DFT results

* CsMgPdF5 (Imma): r²SCAN magnetic moment 0.00 μB/atom
* Cs2NbSF5 (I4mm): r2SCANh magnetic moment 0.00 μB/atom
* Ag1 Au1 K1 P3 (#9): r2SCAN+rVV10 magnetic moment 0.00 μB/atom
* AuPS4 (Ibam): r²SCAN magnetic moment 0.00 μB/atom
* As2 Mn1 Sn1 (#33): GGA-PBEsol magnetic moment 0.00 μB/atom
* Pd1 Ta1 (#129): GGA-PBE magnetic moment 0.00 μB/atom
* Li2GeO3 (P-1): r²SCAN magnetic moment 0.00 μB/atom
* Li2CdSnS4 (Pc): r²SCAN magnetic moment 0.00 μB/atom